With r²SCAN, we obtain for Co3Al (Fm-3m, no. 225) a magnetic moment per atom of 1.2 μ_B/atom.

With r2SCAN+rVV10, we obtain for CdGaAsS (Pmn2_1, no. 31) a theoretical density of 5.08 g cm⁻³, an E_compound − E_competing phases of 11 meV atom⁻¹ and a cohesive energy (E_coh) of 3.23 eV/atom.

With r²SCAN, we obtain for AgCuCdSiSe4 (Pc, no. 7) a rigidity modulus of 19 GPa and a Young's modulus (Y) of 52 GPa.

With r²SCAN, we obtain for Zn5Se4S (R3m) a theoretical density of 5.07 g cm⁻³, an E_compound − E_competing phases of 8 meV atom⁻¹ and a cohesive energy (E_coh) of 2.91 eV/atom.